r²SCAN predicts that Sc8Te in P-62m has a resistivity ρ at 300 K of 100 μΩ cm.
r²SCAN predicts that BaRuIrGe2 in I-4m2 has a resistivity ρ at 300 K of 24 μΩ cm.
r²SCAN predicts that half-Heusler MgCuSb in F-43m has a resistivity ρ at 300 K of 26 μΩ cm.
PBEsol + SOC predicts that ordered Hf0.25Ti0.75N in Pm-3m has a resistivity ρ at 300 K of 18 μΩ cm.
PBEsol + SOC gives ordered Zr0.25Ti0.75Sb0.5P0.5 in P3m1 a resistivity ρ at 300 K of 36 μΩ cm.
r²SCAN predicts that Ga4La3Cl in I4/mcm has a resistivity ρ at 300 K of 52 μΩ cm.
r²SCAN gives Cu4LaP3 in P4/nmm a resistivity ρ at 300 K of 31 μΩ cm.
r²SCAN predicts that ScMg2Rh3 in P-3m1 has a resistivity ρ at 300 K of 4 μΩ cm.